Simulation summary

hydroxylated m-HfO2(-111) termination (per nm²: 2.3 terminal OH, 2.3 μ-OH, 2.3 H2O), C atom (in C8H25N4Sn; bonded to 3 H and N; C-N 1.47 Å; one of 2 alike) of reacted Sn(NMe2)4 (turned into C8H25N4Sn (with H from the slab, on Hf and O)), at a coverage of 0.76/nm² by r²SCAN ΔSCF on r²SCAN+rVV10 geometries (remark: not checked against measurements; other products may be lower) -> C 1s core-level shift relative to C bonded to 3 H and N in gas-phase Sn(NMe2)4 -0.14 eV, C 1s core-level shift in the initial-state approximation, referenced to C bonded to 3 H and N in gaseous tetrakis(dimethylamino)tin 0.82 eV, screening part of the carbon 1s chemical shift, ref. C bound to 3 H and N in gaseous TDMASn -0.96 eV
bare β-Si3N4 (0001) surface, C atom (in C4F5; bonded to 2 F and 2 C) of reacted octafluorocyclobutane (split into C4F5 (on N and Si) and 3 × F (on Si)), at a coverage of 0.67/nm² by r²SCAN ΔSCF on r²SCAN+rVV10 geometries (remark: not checked against measurements; the surface is metastable, as it has a lower form; other products may be lower; less sure, as electrons probably drifted into a level that the hole pulls down) -> core-level C 1s binding-energy shift (relative to C bonded to 2 F and 2 C in gaseous C4F8) -1.79 eV, final-state (screening) part of the C 1s shift (relative to C bonded to 2 F and 2 C in gaseous C4F8) -2.33 eV